First-principles data

We ran optB88-vdW on ZrZnIn2 in P4/mmm and found that its volume is 20.4 Å³/atom.